Calculated properties

Calculations on Cu/Ir(111) (single adatom, 1.5% biaxial compression) with r²SCAN+rVV10 yield a nearest-neighbor Ir distance at the lowest-energy site of 2.49 Å, a had at the global-minimum site (zero at the clean surface's outermost atom) of 1.95 Å, a net atomic charge from Bader analysis at the most stable site of 0.31 e, an adatom spin moment magnitude (Hirshfeld) at the preferred adsorption site of 0.00 Bohr magnetons and a hcp-hollow energy minus fcc-hollow energy of 0.035 eV.
With GGA-PBEsol, we obtain for a single Ir adatom on a pseudomorphic Ir monolayer on Rh(111) (remark: the added element's arrangement is assumed) a shortest interatomic distance to Ir at the top of the lowest hopping barrier of 2.39 Å, a height above the topmost atom of the clean surface at the saddle point of the lowest-barrier hop of 1.91 Å, a Bader charge at the transition state for the most favourable hop of -0.04 e and an adatom local spin magnetic moment, magnitude, by Hirshfeld analysis at the saddle of the minimum-barrier hop of 0.00 Bohr magnetons.